Simulation summary

TiCrMn2 (Fm-3m, No. 225); r2SCAN; DOS at E_F 0.89 per eV per atom
VFe2Al5 (I4/mmm, No. 139); r2SCAN; DOS at E_F 0.37 per eV per atom
MgIr3P2 (C2/m, No. 12); r2SCAN; DOS at E_F 0.24 per eV per atom
Ag6Al5 (Cm); r2SCAN; DOS at E_F 0.32 per eV per atom
Ni7GaB2 (I4/mmm, No. 139); r2SCAN; DOS at E_F 0.56 per eV per atom
Cu5Ge4 (C2, No. 5); r2SCAN; DOS at E_F 0.32 per eV per atom
Tl2CaPaS4 (P2/m, No. 10); r2SCAN+rVV10; DOS at E_F 0.23 per eV per atom
ScRuCuAl (Pmmm, No. 47); r2SCAN; DOS at E_F 0.48 per eV per atom